Calculated properties

At the r2SCAN with a full core hole level, an O atom (neighbours Ga at 1.90 Å (which has 4 O), In at 2.15 Å (5 O), In at 2.32 Å (6 O), In at 2.32 Å (6 O); 2.04 Å from the defect) at an O vacancy (charge +2; the missing O was bonded to 2 In and 1 Ga; nearest metals Ga at 1.8 Å, In at 2.0 Å, In at 2.5 Å, In at 3.4 Å and Zn at 3.5 Å) in amorphous In-Ga-Zn-O (In:Ga:Zn = 3:1:1) (remark: such values missed their lab check; a learned potential made the glass; includes a lasting rearrangement of the glass) shows an O K-edge absorption onset shift relative to the same atom without the defect of 0.49 eV and an O K-edge XAS spectral centroid relative to that of the same atom in the absence of the defect of -0.06 eV.
According to LAK with a full core hole on r2SCAN geometries, an O atom (of a hydroxyl; neighbours Ga at 2.03 Å (which has 5 O), In at 2.26 Å (6 O), Zn at 2.38 Å (5 O); H at 0.968 Å; 0.97 Å from the defect) at interstitial H (charge +1; as a hydroxyl; nearest metals Ga at 2.5 Å, Zn at 2.7 Å, Zn at 2.7 Å, In at 2.8 Å and Zn at 2.8 Å) in non-crystalline InGaZnO4 formed by cooling at 3 kelvin per picosecond (remark: such values missed their lab check; a learned potential made the glass) has an O K-edge absorption onset shift relative to the same atom without the defect of 0.97 eV and an O K-edge XAS spectral centroid relative to that of the same atom in the absence of the defect of 0.42 eV.
According to LAK with a full core hole on r2SCAN geometries, an O atom (neighbours Ga at 1.87 Å (which has 5 O), Ga at 1.92 Å (4 O), In at 2.33 Å (6 O), In at 2.45 Å (6 O); 1.84 Å from the defect) at an O vacancy (charge +2; the missing O was bonded to 3 In and 1 Ga; nearest metals In at 2.1 Å, Ga at 2.4 Å, In at 2.5 Å, In at 2.7 Å and Ga at 3.3 Å) in amorphous oxide of In and Ga in the atomic ratio 3:1 (remark: such values missed their lab check; a learned potential made the glass) has an O K-edge absorption onset shift relative to the same atom without the defect of -0.15 eV and an O K-edge XAS spectral centroid relative to that of the same atom in the absence of the defect of -0.19 eV.
According to LAK with a full core hole on r2SCAN geometries, an O atom (of a hydroxyl; neighbours Ga at 1.97 Å (which has 5 O), Ga at 1.99 Å (5 O), Zn at 2.37 Å (5 O); H at 0.990 Å; 0.99 Å from the defect) at interstitial H (charge +1; as a hydroxyl; nearest metals Ga at 2.3 Å, Ga at 2.5 Å, Ga at 2.5 Å, In at 2.6 Å and Zn at 3.0 Å) in amorphous In-Ga-Zn oxide (In:Ga:Zn = 2:2:1) (remark: such values missed their lab check; a learned potential made the glass) has an O K-edge absorption onset shift relative to the same atom without the defect of 2.05 eV and an O K-edge XAS spectral centroid relative to that of the same atom in the absence of the defect of 0.89 eV.
At the r2SCAN with half a core hole level, a hydroxyl's O at interstitial H (charge +1) in amorphous In-Ga-Zn-O (In:Ga:Zn = 2:1:3) (remark: such values missed their lab check; a learned potential made the glass; some sites include a lasting rearrangement of the glass) shows a mean O K-edge threshold shift with respect to the defect-free structure at the same site, 5 sites bonded to 1 In, 1 Ga and 1 Zn of 1.86 eV, a shift in the O K-edge absorption threshold from that of the same atom with no defect, average of the 5 sites with bonds to 1 indium and 2 zinc atoms of 2.07 eV, an edge-onset shift of the O K-edge X-ray absorption, same atom with versus without the defect, mean over 5 sites bonded to 3 Zn of 2.30 eV, a shift in the centre of gravity of the O K-edge absorption with respect to the same atom in the absence of the defect, mean across 29 sites of 1.42 eV, an O K-edge absorption centroid shift relative to the same atom without the defect, minimum over 29 sites of 0.72 eV and a shift in the center of gravity of the O K-edge absorption spectrum relative to the same atom in the defect-free structure, highest value among 29 sites of 1.84 eV.
At the r2SCAN with half a core hole level, an O atom (neighbours Ga at 1.88 Å (which has 4 O), Ga at 1.93 Å (4 O), In at 2.13 Å (6 O); 1.45 Å from the defect) at an O vacancy (charge +2; the missing O was bonded to 1 In and 2 Ga; nearest metals Ga at 1.7 Å, In at 2.3 Å, Ga at 2.9 Å, Ga at 3.0 Å and In at 3.5 Å) in amorphous In-Ga-Zn-O (In:Ga:Zn = 3:2:1) (remark: such values missed their lab check; a learned potential made the glass) shows an O K-edge absorption onset shift relative to the same atom without the defect of -0.19 eV and an O K-edge XAS spectral centroid relative to that of the same atom in the absence of the defect of -0.39 eV.
According to LAK with a full core hole on r2SCAN geometries, an O atom (of a hydroxyl; neighbours Zn at 2.00 Å (which has 4 O), In at 2.18 Å (6 O), In at 2.26 Å (6 O); H at 1.011 Å; 1.01 Å from the defect) at interstitial H (charge +1; as a hydroxyl; nearest metals Zn at 2.3 Å, In at 2.6 Å, In at 2.7 Å, In at 2.8 Å and In at 2.8 Å) in amorphous oxide of In and Zn in the atomic ratio 2:1 (remark: such values missed their lab check; a learned potential made the glass) has an O K-edge absorption onset shift relative to the same atom without the defect of 1.94 eV and an O K-edge XAS spectral centroid relative to that of the same atom in the absence of the defect of 1.65 eV.
At the LAK with a full core hole on r2SCAN geometries level, an O atom (neighbours Ga at 1.91 Å (which has 5 O), Ga at 2.02 Å (4 O), In at 2.32 Å (6 O), In at 2.35 Å (6 O); 1.75 Å from the defect) at an O vacancy (charge +2; the missing O was bonded to 3 Ga; nearest metals Ga at 1.6 Å, Ga at 2.3 Å, Ga at 3.0 Å, Ga at 3.2 Å and Ga at 3.3 Å) in amorphous In-Ga-Zn-O (In:Ga:Zn = 1:4:1) (remark: such values missed their lab check; a learned potential made the glass; includes a lasting rearrangement of the glass) shows an O K-edge absorption onset shift relative to the same atom without the defect of -0.45 eV and an O K-edge XAS spectral centroid relative to that of the same atom in the absence of the defect of -0.09 eV.
According to r2SCAN with half a core hole, an O atom (of a hydroxyl; neighbours Ga at 1.97 Å (which has 5 O), Ga at 1.97 Å (5 O); H at 0.974 Å; 0.97 Å from the defect) at interstitial H (charge +1; as a hydroxyl; nearest metals Ga at 2.4 Å, Ga at 2.5 Å, Ga at 2.9 Å, Ga at 2.9 Å and In at 3.4 Å) in amorphous In-Ga-Zn-O (In:Ga:Zn = 2:3:1) (remark: such values missed their lab check; a learned potential made the glass) has an O K-edge absorption onset shift relative to the same atom without the defect of 1.81 eV and an O K-edge XAS spectral centroid relative to that of the same atom in the absence of the defect of 1.19 eV.
According to LAK with a full core hole on r2SCAN geometries, an O atom (neighbours Ga at 1.87 Å (which has 4 O), Ga at 1.88 Å (4 O), Zn at 1.93 Å (4 O); 2.53 Å from the defect) at an O vacancy (charge 0; the missing O was bonded to 2 Ga and 1 Zn; nearest metals Ga at 1.6 Å, Ga at 1.6 Å, Zn at 2.3 Å, Ga at 2.9 Å and Ga at 3.2 Å) in amorphous oxide of Ga and Zn in the atomic ratio 5:1 (remark: such values missed their lab check; a learned potential made the glass) has an O K-edge absorption onset shift relative to the same atom without the defect of 0.11 eV and an O K-edge XAS spectral centroid relative to that of the same atom in the absence of the defect of -0.09 eV.
At the LAK with a full core hole on r2SCAN geometries level, an O atom (neighbours Zn at 2.05 Å (which has 4 O), In at 2.08 Å (5 O), In at 2.13 Å (5 O), Zn at 2.21 Å (4 O); 2.48 Å from the defect) at an O vacancy (charge +2; the missing O was bonded to 2 In and 1 Zn; nearest metals Zn at 2.2 Å, In at 2.3 Å, In at 2.4 Å, Zn at 2.7 Å and In at 3.0 Å) in amorphous In-Ga-Zn-O (In:Ga:Zn = 3:1:2) (remark: such values missed their lab check; a learned potential made the glass; includes a lasting rearrangement of the glass) shows an O K-edge absorption onset shift relative to the same atom without the defect of -0.12 eV and an O K-edge XAS spectral centroid relative to that of the same atom in the absence of the defect of -0.13 eV.
According to r2SCAN with a full core hole, an O atom (neighbours Ga at 1.84 Å (which has 4 O), In at 2.13 Å (5 O), In at 2.18 Å (6 O); 2.51 Å from the defect) at an O vacancy (charge 0; the missing O was bonded to 1 In and 2 Ga; nearest metals Ga at 1.5 Å, Ga at 1.7 Å, In at 2.2 Å, Ga at 3.5 Å and Ga at 3.6 Å) in amorphous oxide of In and Ga in the atomic ratio 1:5 (remark: such values missed their lab check; a learned potential made the glass) has an O K-edge absorption onset shift relative to the same atom without the defect of -0.43 eV and an O K-edge XAS spectral centroid relative to that of the same atom in the absence of the defect of -0.18 eV.
At the r2SCAN with half a core hole level, the O atom (of those within 4 Å) whose 1s level changes most at an O vacancy (charge 0) in amorphous In-Ga-Zn oxide (In:Ga:Zn = 4:2:3) (remark: such values missed their lab check; a learned potential made the glass; some sites may ionize in a larger cell; some sites include a lasting rearrangement of the glass) shows a mean O K-edge threshold shift with respect to the defect-free structure at the same site, 3 sites bonded to 2 In, 1 Ga and 1 Zn of -0.20 eV, a shift in the O K-edge absorption threshold from that of the same atom with no defect, average of the 4 sites with bonds to 3 indium and 1 zinc atoms of -0.40 eV, a mean O K-edge threshold shift with respect to the defect-free structure at the same site, 4 sites bonded to 1 In, 1 Ga and 1 Zn of -0.36 eV, a shift in the centre of gravity of the O K-edge absorption with respect to the same atom in the absence of the defect, mean across 23 sites of -0.12 eV, an O K-edge absorption centroid shift relative to the same atom without the defect, minimum over 23 sites of -0.40 eV and a shift in the center of gravity of the O K-edge absorption spectrum relative to the same atom in the defect-free structure, highest value among 23 sites of 0.37 eV.
According to r2SCAN with a full core hole, an O atom (neighbours Ga at 2.03 Å (which has 5 O), In at 2.08 Å (4 O), In at 2.14 Å (6 O); 2.39 Å from the defect) at an O vacancy (charge +2; the missing O was bonded to 4 In; nearest metals In at 2.2 Å, In at 2.4 Å, In at 2.6 Å, In at 2.7 Å and In at 3.5 Å) in amorphous In-Ga oxide (In:Ga = 2:1) (remark: such values missed their lab check; a learned potential made the glass) has an O K-edge absorption onset shift relative to the same atom without the defect of -0.51 eV and an O K-edge XAS spectral centroid relative to that of the same atom in the absence of the defect of -0.32 eV.
At the r2SCAN with half a core hole level, an O atom (of a hydroxyl; neighbours In at 2.23 Å (which has 6 O), In at 2.26 Å (5 O), In at 2.28 Å (5 O); H at 0.984 Å; 0.98 Å from the defect) at interstitial H (charge +1; as a hydroxyl; nearest metals In at 2.4 Å, In at 2.6 Å, Zn at 2.8 Å, In at 2.8 Å and In at 2.8 Å) in amorphous oxide of In and Zn in the atomic ratio 5:1 (remark: such values missed their lab check; a learned potential made the glass) shows an O K-edge absorption onset shift relative to the same atom without the defect of 2.33 eV and an O K-edge XAS spectral centroid relative to that of the same atom in the absence of the defect of 1.50 eV.
At the LAK with a full core hole on r2SCAN geometries level, an O atom (neighbours Ga at 1.86 Å (which has 5 O), Zn at 1.89 Å (5 O), Zn at 1.90 Å (4 O); 3.94 Å from the defect) at an O vacancy (charge +2; the missing O was bonded to 3 In and 1 Zn; nearest metals Zn at 2.0 Å, In at 2.2 Å, In at 2.6 Å, Zn at 2.8 Å and In at 3.2 Å) in amorphous In-Ga-Zn-O (In:Ga:Zn = 2:1:2) (remark: such values missed their lab check; a learned potential made the glass) shows an O K-edge absorption onset shift relative to the same atom without the defect of 0.37 eV and an O K-edge XAS spectral centroid relative to that of the same atom in the absence of the defect of 0.47 eV.
At the r2SCAN with half a core hole level, an O atom (of a hydroxyl; neighbours Ga at 1.87 Å (which has 4 O), In at 2.17 Å (6 O); H at 1.016 Å; 1.02 Å from the defect) at interstitial H (charge +1; as a hydroxyl; nearest metals Ga at 2.3 Å, In at 2.5 Å, Ga at 2.7 Å, Ga at 2.8 Å and In at 3.1 Å) in amorphous oxide of In and Ga in the atomic ratio 1:2 (remark: such values missed their lab check; a learned potential made the glass) shows an O K-edge absorption onset shift relative to the same atom without the defect of 1.77 eV and an O K-edge XAS spectral centroid relative to that of the same atom in the absence of the defect of 1.38 eV.
At the r2SCAN with half a core hole level, an O atom (of a hydroxyl; neighbours Zn at 2.04 Å (which has 4 O), Zn at 2.22 Å (5 O), In at 2.52 Å (6 O); H at 0.970 Å; 0.97 Å from the defect) at interstitial H (charge +1; as a hydroxyl; nearest metals Zn at 2.4 Å, Ga at 2.6 Å, Zn at 2.6 Å, Zn at 2.7 Å and In at 2.8 Å) in amorphous In-Ga-Zn oxide (In:Ga:Zn = 5:1:6) (remark: such values missed their lab check; a learned potential made the glass) shows an O K-edge absorption onset shift relative to the same atom without the defect of 2.30 eV and an O K-edge XAS spectral centroid relative to that of the same atom in the absence of the defect of 1.24 eV.
At the r2SCAN with half a core hole level, an O atom (neighbours Zn at 2.05 Å (which has 4 O), In at 2.21 Å (5 O), In at 2.22 Å (5 O), In at 2.27 Å (5 O); 1.64 Å from the defect) at an O vacancy (charge +2; the missing O was bonded to 2 In and 1 Zn; nearest metals Zn at 1.9 Å, In at 2.2 Å, In at 2.3 Å, In at 3.2 Å and In at 3.5 Å) in amorphous In-Ga-Zn oxide (In:Ga:Zn = 10:1:1) (remark: such values missed their lab check; a learned potential made the glass) shows an O K-edge absorption onset shift relative to the same atom without the defect of 0.04 eV and an O K-edge XAS spectral centroid relative to that of the same atom in the absence of the defect of -0.06 eV.
At the r2SCAN with half a core hole level, an O atom (neighbours Ga at 1.81 Å (which has 4 O), Ga at 1.83 Å (4 O), Zn at 2.04 Å (4 O); 2.28 Å from the defect) at an O vacancy (charge +2; the missing O was bonded to 1 Ga and 3 Zn; nearest metals Zn at 2.0 Å, Zn at 2.3 Å, Zn at 2.5 Å, Ga at 3.2 Å and Ga at 3.2 Å) in amorphous oxide of Ga and Zn in the atomic ratio 1:1 (remark: such values missed their lab check; a learned potential made the glass; includes a lasting rearrangement of the glass) shows an O K-edge absorption onset shift relative to the same atom without the defect of 0.25 eV and an O K-edge XAS spectral centroid relative to that of the same atom in the absence of the defect of 0.62 eV.
According to LAK with a full core hole on r2SCAN geometries, an O atom (of a hydroxyl; neighbours Zn at 1.99 Å (which has 4 O), Zn at 2.13 Å (4 O), In at 2.29 Å (6 O); H at 0.989 Å; 0.99 Å from the defect) at interstitial H (charge +1; as a hydroxyl; nearest metals Zn at 2.5 Å, Zn at 2.5 Å, In at 2.7 Å, In at 2.9 Å and Zn at 3.1 Å) in amorphous oxide of In and Zn in the atomic ratio 1:2 (remark: such values missed their lab check; a learned potential made the glass; includes a lasting rearrangement of the glass) has an O K-edge absorption onset shift relative to the same atom without the defect of 1.89 eV and an O K-edge XAS spectral centroid relative to that of the same atom in the absence of the defect of 1.29 eV.
According to r2SCAN with a full core hole, an O atom (of a hydroxyl; neighbours Ga at 1.87 Å (which has 4 O), Zn at 2.10 Å (5 O); H at 0.985 Å; 0.98 Å from the defect) at interstitial H (charge +1; as a hydroxyl; nearest metals Ga at 2.4 Å, Ga at 2.8 Å, Ga at 2.8 Å, Zn at 2.8 Å and Ga at 2.9 Å) in amorphous In-Ga-Zn-O (In:Ga:Zn = 1:2:1) (remark: such values missed their lab check; a learned potential made the glass; includes a lasting rearrangement of the glass) has an O K-edge absorption onset shift relative to the same atom without the defect of 1.87 eV and an O K-edge XAS spectral centroid relative to that of the same atom in the absence of the defect of 0.59 eV.
According to r2SCAN with a full core hole, an O atom (neighbours Ga at 1.82 Å (which has 4 O), Ga at 1.84 Å (5 O), Ga at 2.34 Å (4 O); 2.8 Å from the defect) at an O vacancy (charge 0; the missing O was bonded to 3 Ga; nearest metals Ga at 1.7 Å, Ga at 1.7 Å, Ga at 2.1 Å, Ga at 3.1 Å and Ga at 3.2 Å) in a-Ga2O3 (remark: such values missed their lab check; a learned potential made the glass) has an O K-edge absorption onset shift relative to the same atom without the defect of -0.63 eV and an O K-edge XAS spectral centroid relative to that of the same atom in the absence of the defect of -0.48 eV.
At the r2SCAN with half a core hole level, an O atom (of a hydroxyl; neighbours In at 2.12 Å (which has 5 O), In at 2.19 Å (6 O); H at 0.988 Å; 0.99 Å from the defect) at interstitial H (charge +1; as a hydroxyl; nearest metals In at 2.5 Å, In at 2.6 Å, In at 2.7 Å, In at 2.8 Å and In at 3.0 Å) in amorphous In2O3 (remark: such values missed their lab check; a learned potential made the glass) shows an O K-edge absorption onset shift relative to the same atom without the defect of 2.52 eV and an O K-edge XAS spectral centroid relative to that of the same atom in the absence of the defect of 1.61 eV.
According to r2SCAN with half a core hole, an O atom (neighbours Zn at 1.93 Å (which has 3 O), Zn at 1.97 Å (4 O), Zn at 2.01 Å (4 O), Zn at 2.02 Å (4 O); 2.79 Å from the defect) at an O vacancy (charge 0; the missing O was bonded to 5 Zn; nearest metals Zn at 1.9 Å, Zn at 2.0 Å, Zn at 2.1 Å, Zn at 2.4 Å and Zn at 2.6 Å) in amorphous oxide of Ga and Zn in the atomic ratio 1:5 (remark: such values missed their lab check; a learned potential made the glass) has an O K-edge absorption onset shift relative to the same atom without the defect of -0.21 eV and an O K-edge XAS spectral centroid relative to that of the same atom in the absence of the defect of -0.15 eV.
At the r2SCAN with half a core hole level, an O atom (neighbours Zn at 1.99 Å (which has 3 O), Zn at 2.06 Å (4 O), In at 2.12 Å (5 O), In at 2.19 Å (6 O); 2.0 Å from the defect) at an O vacancy (charge 0; the missing O was bonded to 3 In and 1 Zn; nearest metals In at 1.8 Å, In at 2.0 Å, Zn at 2.5 Å, In at 2.7 Å and In at 3.5 Å) in amorphous oxide of In and Zn in the atomic ratio 1:3 (remark: such values missed their lab check; a learned potential made the glass; it may ionize in a larger cell) shows an O K-edge absorption onset shift relative to the same atom without the defect of -0.30 eV and an O K-edge XAS spectral centroid relative to that of the same atom in the absence of the defect of -0.63 eV.
At the r2SCAN with a full core hole level, an O atom (of a hydroxyl; neighbours In at 2.21 Å (which has 6 O), In at 2.25 Å (6 O), In at 2.30 Å (6 O); H at 1.018 Å; 1.02 Å from the defect) at interstitial H (charge +1; as a hydroxyl; nearest metals In at 2.5 Å, In at 2.6 Å, In at 2.6 Å, In at 2.7 Å and Ga at 2.8 Å) in amorphous In-Ga-Zn oxide (In:Ga:Zn = 4:1:1) (remark: such values missed their lab check; a learned potential made the glass) shows an O K-edge absorption onset shift relative to the same atom without the defect of 1.73 eV and an O K-edge XAS spectral centroid relative to that of the same atom in the absence of the defect of 0.98 eV.
At the r2SCAN with a full core hole level, an O atom (of a hydroxyl; neighbours Zn at 1.93 Å (which has 4 O), Zn at 1.97 Å (4 O); H at 0.982 Å; 0.98 Å from the defect) at interstitial H (charge +1; as a hydroxyl; nearest metals Zn at 2.4 Å, Zn at 2.6 Å, Zn at 2.6 Å, Zn at 2.8 Å and Zn at 2.9 Å) in amorphous In-Zn oxide (In:Zn = 1:5) (remark: such values missed their lab check; a learned potential made the glass; includes a lasting rearrangement of the glass) shows an O K-edge absorption onset shift relative to the same atom without the defect of 1.47 eV and an O K-edge XAS spectral centroid relative to that of the same atom in the absence of the defect of 0.96 eV.
According to LAK with a full core hole on r2SCAN geometries, an O atom (of a hydroxyl; neighbours Ga at 1.84 Å (which has 4 O), Ga at 1.93 Å (5 O); H at 1.008 Å; 1.01 Å from the defect) at interstitial H (charge +1; as a hydroxyl; nearest metals Ga at 2.3 Å, Ga at 2.5 Å, Ga at 2.5 Å, Ga at 2.7 Å and Zn at 2.8 Å) in amorphous oxide of Ga and Zn in the atomic ratio 2:1 (remark: such values missed their lab check; a learned potential made the glass; includes a lasting rearrangement of the glass) has an O K-edge absorption onset shift relative to the same atom without the defect of 1.75 eV and an O K-edge XAS spectral centroid relative to that of the same atom in the absence of the defect of 1.16 eV.
At the LAK with a full core hole on r2SCAN geometries level, an O atom (of a hydroxyl; neighbours In at 2.20 Å (which has 5 O), Zn at 2.27 Å (4 O), In at 2.49 Å (6 O); H at 0.977 Å; 0.98 Å from the defect) at interstitial H (charge +1; as a hydroxyl; nearest metals Zn at 2.6 Å, In at 2.6 Å, In at 2.6 Å, Zn at 3.0 Å and Ga at 3.0 Å) in amorphous In-Ga-Zn-O (In:Ga:Zn = 2:1:1) (remark: such values missed their lab check; a learned potential made the glass) shows an O K-edge absorption onset shift relative to the same atom without the defect of 1.98 eV and an O K-edge XAS spectral centroid relative to that of the same atom in the absence of the defect of 0.79 eV.